1. BiCo2O6 [P-31m], (10-11) surface, sites: 1: RPA, on RPBE's structures (remark: relaxed again to a volume 10% larger than its try's) E$_{ads}$(H) from the RPA -1.85 eV, RPA adsorption energy of OOH 4.40 eV, RPA relative adsorption energy E$_{ad}$(H) − E$_{ad}$(OOH) -6.26 eV
2. CrB-type BNb(010) surface [Cmcm], sites: 1: RPA, on RPBE's structures E$_{ads}$(H) from the RPA -0.86 eV, E$_{ads}$(N) from the RPA -2.60 eV, ΔΔE_ads(H − N) at the RPA level 1.74 eV
3. Ni$_5$Pt$_2$(31-1) surface [C2/m], sites: 1: RPA, on RPBE's structures E$_{ads}$(H) from the RPA -0.38 eV
4. BaO$_4$RuSr(001) surface [I4mm], sites: 1: RPA, on RPBE's structures E$_{ads}$(H) from the RPA -0.21 eV
5. ZrAl3-type Pd$_3$Tl(112) surface: RPA, on RPBE's structures E$_{ads}$(H) from the RPA -0.48 eV
6. CuPd$_2$Pt(110) surface [Cmmm]: RPA, on RPBE's structures E$_{ads}$(H) from the RPA -0.57 eV, RPA adsorption energy of CO -1.36 eV, RPA relative adsorption energy E$_{ad}$(H) − E$_{ad}$(CO) 0.79 eV
7. B20 GaPd(100) surface: RPA, on RPBE's structures E$_{ads}$(H) from the RPA 0.16 eV
8. MnPt$_2$Ta(001) surface [P4/mmm], sites: 1: RPA, on RPBE's structures E$_{ads}$(H) from the RPA 0.04 eV
9. LiWRu2 [Fm-3m], (110) surface: RPA, on RPBE's structures E$_{ads}$(H) from the RPA -1.02 eV
10. BRuSr(001) surface [P4/nmm], sites: 1: RPA, on RPBE's structures E$_{ads}$(H) from the RPA -0.48 eV
11. ZrTaSb [I4/mmm], (001) surface, sites: 1: RPA, on RPBE's structures E$_{ads}$(H) from the RPA 0.25 eV
12. tistarite (O$_3$Ti$_2$), (01-12) face, sites: 1: RPA, on RPBE's structures E$_{ads}$(H) from the RPA 0.19 eV
13. TiRhZn [P-3m1], (11-20) surface: RPA, on RPBE's structures E$_{ads}$(H) from the RPA -0.64 eV, RPA adsorption energy of CO -1.63 eV, RPA relative adsorption energy E$_{ad}$(H) − E$_{ad}$(CO) 1.00 eV
14. alpha-ThSi2-type Ge$_2$La(110) surface, sites: 1: RPA, on RPBE's structures E$_{ads}$(H) from the RPA 0.12 eV
15. (010) Ca5CePd6 surface [Cmmm, no. 65]: RPA, on RPBE's structures E$_{ads}$(H) from the RPA -0.18 eV, RPA adsorption energy of CO -0.93 eV, RPA relative adsorption energy E$_{ad}$(H) − E$_{ad}$(CO) 0.75 eV
16. half-Heusler MgPdSb(110) surface [F-43m]: RPA, on RPBE's structures E$_{ads}$(H) from the RPA 0.01 eV